Simulation summary

With PET-OMAD-S (machine-learned potential), we obtain for ordered CsCl0.5Br0.5 in P4/mmm (biaxially strained by +2.4% in the (001) plane) a mean atomic volume of 37.1 Å^3/atom.
With DFT-PBEsol, we obtain for Al1 Cd2 in I4/mmm (keeping the AlAu2 lattice) a lowest optical phonon frequency at Γ (imaginary shown as negative) of 140.7 cm⁻¹.